Calculated properties

According to PET-OMat-S (machine-learned potential), Ga2AlN3 in P-3m1 (on the lattice of Sc2AlN3) has an arithmetic mean of the Voigt and Reuss shear moduli of 80.08 GPa, an aggregate Young's modulus Y (VRH) of 197.3 GPa, an elastic constant C<sub>11</sub> of 325.2 GPa, an elastic constant C<sub>12</sub> of 47.85 GPa, an elastic constant C<sub>13</sub> of -4.33 GPa and an elastic constant C<sub>33</sub> of 374.2 GPa.
At the DFT-PBEsol level, Ba3ZrHf2O9 in P-3m1 shows an arithmetic mean of the Voigt and Reuss shear moduli of 103.2 GPa, an aggregate Young's modulus Y (VRH) of 256.7 GPa, an elastic constant C<sub>11</sub> of 299.3 GPa, an elastic constant C<sub>12</sub> of 94.97 GPa and an elastic constant C<sub>13</sub> of 107.2 GPa.